{"compound": "ZnAl₂Se₄", "space_group": "I-42m", "system": "(110)-plane biaxial strain: +2%, cell clamped out of plane", "method": "PBEsol+U", "E_strained − E_unstrained [meV atom⁻¹]": 5.921, "half-trace of the in-plane stress tensor (compression negative) [GPa]": 2.024}
{"compound": "LiYTe₂", "space_group": "P3m1", "method": "MS2", "effective mass of electrons [m_0]": 0.62}